DFT results

| Formula | Symmetry | System | Functional | Remark | Result |
|---|---|---|---|---|---|
| ordered Mg0.25Zn0.75Se | No. 215 | Ti_Zn, an ordered alloy | DD-RSH-CAM | this method missed its lab check on levels | spectral width of the emission at T = 300 K (h⁺ capture, initial q = 0) 0.35 eV |
| In-Ga-Zn oxide (amorphous, 3:2:1 metal atomic ratio) | - | O atom (bonded to 2 In and 2 Ga; 3.62 Å from the defect) at interstitial H (charge -1; as H on metal; nearest metals In at 1.8 Å, Ga at 2.4 Å, Ga at 2.9 Å, In at 2.9 Å and Zn at 3.0 Å) | LAK on r²SCAN geometries | such values missed their lab check; a learned potential made the glass; usually not the lowest form at this charge | C_Q(¹⁷O) 2.43 MHz |
| IrSi | Pnma | interstitial P, most stable site, P taken from P2 gas | PBEsol on rescaled r²SCAN geometries | not checked against measurements; the lowest interstitial has a host atom off its site, which may take a high barrier to reach; in the undisturbed crystal it would dissolve less, bind to vacancies more strongly and perhaps move faster | dissolution energy neglecting zero-point vibrations 0.95 eV; solution energy with zero-point vibrational energy (ZPVE) evaluated at the r2SCAN level 0.99 eV |
| adsorbate-free GaN(10-10) | - | band of the antisymmetric N-C stretch of CH3 bonded to N (one mode per cell) at the reacting site after the step SiMe3(NMe2) → SiMe3* + NMe2*, 1.0 nm² cell | PBEsol | the product may have lower forms | harmonic vibrational frequency 1187 1/cm |
| inward diffusion of H at the Rh(100) surface | - | the most weakly bound atom of an adsorbed layer of 15.5 H atoms/nm² (9 per cell), with the others left on the surface, from its most stable site on the surface to that up to 2.15 Å deep | RPBE on rescaled rev-vdW-DF2 geometries | not checked against measurements | overall barrier height excluding zero-point energy 0.79 eV |
| NiSi | No. 62 | random distribution of V on the Ni sublattice, 3.1 per 100 lattice sites, or 6% of the Ni sites, begun with parallel moments | PBEsol | - | theoretical density 5.99 g/cm³; ΔV/V_0 vs. the defect-free crystal with equal site count (uncertainty ≥ 0.5 percentage points) 1.1 % |
| hydroxylated β-Ga2O3(010) at a terminal OH coverage of 5.8 nm⁻² and a bridging OH coverage of 5.8 nm⁻² | - | C atom (in C2H6GaO3; bonded to 3 H and Ga) of the adsorbed product of the step O-GaMe2* + O3 → O-GaMe(OOOMe)* (earlier: GaMe3 binds at O-H and loses Me as CH4), coverage 0.73 per nm² | r²SCAN ΔSCF on r²SCAN+rVV10 geometries | not checked against measurements; the product may have lower forms | ΔE_B(C 1s) relative to gas-phase TMGa (C bound to 3 H and Ga) -0.08 eV; C 1s initial-state shift with respect to C bound to 3 H and Ga in the gas-phase GaMe3 molecule 0.90 eV; relaxation part of the C 1s core-level binding-energy shift relative to C with 3 H and Ga neighbors in isolated gas-phase GaMe3 -0.98 eV |
| the aqueous oxidation of the Ge-Ge bond of Ge(OH)3-GeH3 (a cluster model of germanium) by H2O2 with HCl | - | 3 further explicit waters, etchant at 1 mol/L, its parts already together, multistep oxidation | ωB97M-V/SMD//B3LYP-D4 | this method missed its lab check | ΔE_elec of the reactant complex vs. separated reactants -54.2 kJ/mol; electronic energy of the first transition state relative to the separated reactants (Ge-Cl forms and Ge-Ge breaks) -9.0 kJ/mol; electronic energy of the intermediate relative to the separated reactants (with the bond broken and nothing in its place) -32.7 kJ/mol; electronic energy of the second transition state relative to the separated reactants (2 Ge-O bonds form, Ge-Cl breaks and O-O breaks) 53.1 kJ/mol; electronic energy ΔE of the product complex referenced to the free reactants -428.3 kJ/mol |
| zinc-blende InP | F-43m | Mg on In's site next to Si on In's site, in its lowest form at each charge | HSE06 | - | hydrostatic strain-induced shift in formation energy for charge state q = 0 at ΔV/V = -1.5% -132 meV; hydrostatic strain-induced shift in formation energy for charge state q = 0 at ΔV/V = +1.5% 125 meV; change in defect formation energy at -2% biaxial strain in the (001) plane, most favorable orientation, charge state 0 -178 meV; change in defect formation energy at +2% biaxial strain in the (001) plane, most favorable orientation, charge state 0 133 meV; change in defect formation energy at -1% strain under uniaxial stress along [110] for charge state 0, most favorable orientation -43 meV; change in defect formation energy at +1% strain under uniaxial stress along [110] for charge state 0, most favorable orientation 30 meV |
| SiHCl3 adsorbed on bare MgO(100) | - | coverage 0.71 per nm², intact | ωB97M-V//r²SCAN+rVV10 | not checked against measurements; a bond of the surface opens | adsorption energy, negative when adsorption is favourable -1.52 eV |
| Al2Pt | No. 225 | freestanding 0.47-nm-diameter nanowire oriented along the [100] direction, 6 atoms per repeat, as Al4Pt2, 300 K, current along the wire | PBEsol + non-self-consistent spin-orbit coupling on rescaled r²SCAN geometries | not checked against measurements; gapped, so only thermal carriers conduct and the value is very unsure | ballistic conductance 1.20 G₀; area-specific ballistic conductance G_bal/A 0.536 ×10¹⁵ S/m²; ballistic conductance per unit area relative to bulk 0.616; conductivity normalised by its bulk value at the same constant τ 0.304 |
| bare Mo(110) | - | surface Mo atom (bonded to H and 10 Mo, and to Al of the adsorbate; level with the adsorbate-free surface's top heavy atom; one of 3 alike) beside intact adsorbed AlH3(NMe3), coverage 0.89 per nm² | RPBE ΔSCF on r²SCAN+rVV10 geometries | its lab check passed, but had no case like this; at best metastable, as a reacted form is lower | Mo 3d5/2 binding energy (referenced to the Fermi level, calibrated to one measured line) 227.63 eV; XPS chemical shift of Mo 3d5/2 from the substrate component -0.27 eV |